Computed values

compound & symmetry & case & theory & remark & result \\
\hline
HfSb4Ta4 & I4/m, tetragonal & - & r2SCAN meta-GGA & - & density 11.91 g/cm³; mean distance to the nearest neighbour 2.816 Å; lattice constant a 10.42 Å; lattice constant c 3.564 Å; mean distance from Hf to its 12 nearest neighbours 3.052 Å; mean distance from Ta to its 12 nearest neighbours 3.094 Å \\
CrN6Ti5 & C2/m, monoclinic & (010) surface, 8.9 Å thick film & DFT (PBEsol) & not the ground state & magnetic moment 0.15 μB/atom \\